Simulation summary

Task: estimate the HSE06 result for the (11-20) surface of CoNiCu2 (space group R-3m) (4.9 Å film).
Answer: computed band gap 0.00 eV

Q: What does PBEsol give for a (101) film of PdAuAl4 (about 14 Å thick ({111} on the underlying cubic axes)) (remark: doubtful)?
A: The density of states within about 0.2 eV of the Fermi level is 0.432 states/eV per atom.

Q: What does PBEsol+DMFT give for Ag1 Co2 F8 Ga1 (space group #65) (remark: not the ground state)?
A: The largest lasting moment of a d shell in the paramagnet is 2.956 μB and the largest instantaneous moment of a d shell is 2.965 μB.

Task: estimate the vdW-DF-C09 result for Cu10 Mo1 V1 (space group #12).
Answer: density of states within about 0.4 eV of the Fermi level 0.788 states/eV per atom, spin polarisation near the Fermi level 14.85 % and largest spin moment on one atom 1.949 μB

Task: estimate the HSEsol+SOC result for the Ir1 Rh1 Ti4 (101) surface (space group #123) (t_film = 11.6 Å) (remark: doubtful: it includes the strain energy of another functional's geometry).
Answer: surface energy 2.82 J/m2

Q: What does PBEsol give for the Po3 Ra1 (100) surface (space group #127) (t_film = 4.1 Å)?
A: The computed smallest direct gap is 0.760 eV.

Q: What does r2SCAN give for a neutral Cd vacancy in Cd1 Ge1 In2 O6 (space group #146) (40-atom supercell)?
A: The computed widest gap near the Fermi level is 1.553 eV and the computed gap between filled and empty levels is 0.080 eV.

Q: What does r2SCAN+rVV10 give for Fe incorporated on the Al sublattice in FeSi-type PdAl (1 out of 16)?
A: The density of states within about 0.4 eV of the Fermi level is 0.282 states/eV per atom, the spin polarisation near the Fermi level is 1.99 %, the net spin moment of the cell is 3.966 μB and the largest spin moment on one atom is 3.487 μB.

Q: What does r2SCAN give for Ir substituting for Co (3-fold site) in Co5B2Si (space group Fmmm) (1 in 20)?
A: The lattice constant a is 7.810 Å, the lattice constant b is 7.851 Å, the lattice constant c is 9.823 Å, the mean distance from the doped site to its 3 nearest neighbours is 2.190 Å and the change in volume per atom is 1.825 %.

Q: What does HSE06 give for the Bi4 Sc5 Se1 (110) surface (space group #139) (t_film = 11.7 Å)?
A: The density of states within about 0.2 eV of the Fermi level is 0.222 states/eV per atom.

Q: What does PBEsol give for Na incorporated on the Sr sublattice in O2 Sr1 (space group #63) (1 out of 16)?
A: The substitution energy is 3.86 eV.

Task: estimate the PBEsol result for Bi substituting for Se (site 1 of 3) in Mg2Cd3Se5 (space group I-4m2) (1 in 25).
Answer: net spin moment of the cell 1 μB and largest spin moment on one atom 0.249 μB

When undoped GeO2 (hexagonal, quartz type, P3121) is measured, the band gap is 6.6 eV.
Q: What does HISS give for Se incorporated on the O sublattice in alpha-quartz GeO2 (16.7% Se-doped)?
A: The computed widest gap near the Fermi level is 4.095 eV and the computed gap between filled and empty levels is 4.095 eV.

Task: estimate the HSE06 result for a neutral Te-on-S antisite (next to 1 Nb and 2 Re) in Nb1 Re1 S2 Te2 (space group #44) (36-atom supercell).
Answer: density of states within about 0.4 eV of the Fermi level 0.400 states/eV per atom

Task: estimate the r2SCAN result for the Co1 Ga1 Zr1 (10-10) surface (space group #189) (t_film = 7.9 Å).
Answer: mean distance to the nearest neighbour 2.452 Å, distance between the film's outermost nuclei 6.253 Å and shortest distance between two atoms 2.397 Å

Q: What does TPSS give for the pyrite-type GeN2 (110) surface (t_film = 6.6 Å)?
A: The work function is 4.87 eV.

Q: What does PET-MAD-S 1.6 (machine-learned potential) give for Zr incorporated on the Hf sublattice (site 2 of 2) in Ba1 Hf3 N4 (space group #194) (1 out of 18)?
A: The substitution energy is 0.03 eV.

Task: estimate the r2SCAN+SOC result for the Ge1 Te2 Y3 (100) surface (space group #71) (t_film = 4.2 Å).
Answer: work function 3.19 eV

Q: What does GAM give for Cu4 Ti1 (space group #87)?
A: The density of states within about 0.4 eV of the Fermi level is 0.591 states/eV per atom.

Q: What does PET-OMat-S (machine-learned potential) give for Al incorporated on the Cd sublattice in Cd1 Cs2 I4 (space group #11) (1 out of 4)?
A: The substitution energy is 0.53 eV.

Task: estimate the PBEsol result for the (001) surface of Ni2SeTe2 (space group P-1) (9.9 Å film) (remark: doubtful: the cells may differ in a second way, such as a distortion that only some of them made, so their differences needn't come from the stated change).
Answer: surface energy 0.15 J/m2

Q: What does AM05 give for Cd substituting for Ag (next to 3 La and 6 Mg) in MgLaAg (space group P31m) (1 in 9)?
A: The density of states within about 0.4 eV of the Fermi level is 0.952 states/eV per atom.

Q: What does r2SCAN give for a neutral Se vacancy in As1 Ca1 La1 Se1 (space group #160) (28-atom supercell) (remark: doubtful: the moment doesn't fit the electron count, so bands are partly filled on this k-mesh)?
A: The net spin moment of the cell is 1.193 μB and the largest spin moment on one atom is 0.042 μB.

Q: What does PBEsol give for Ag1 Au1 Se1 Si1 Sr1 Te3 (space group #1)?
A: The bulk modulus is 27 GPa.